compound & space group & system & theory & result \\
\hline
matlockite-type PbFBr & - & - & PET-MAD-S 1.6 (machine-learned potential) & E$_f$ -1.94 eV per atom \\
AlMg & R-3m & (10-10) slab, 8.8 Å film & DFT (PBE) & surface formation energy 0.72 J/m^2 \\